DFT results

binary-encounter-Bethe (BEB) theory on Hartree-Fock orbitals with an ωB97M-V threshold predicts that gaseous CF3CH=CHF (name: (E)-1,3,3,3-tetrafluoropropene) (remark: not checked against measurements) has a total ionization cross section at an incident electron energy of 12 eV of 0.0783 Å², a total ionization cross section at an incident electron energy of 15 eV of 0.357 Å², a total ionization cross section at an incident electron energy of 20 eV of 1.09 Å², a total ionization cross section at an incident electron energy of 30 eV of 3.60 Å², a total ionization cross section at an incident electron energy of 50 eV of 6.68 Å² and a total ionization cross section at an incident electron energy of 70 eV of 8.00 Å².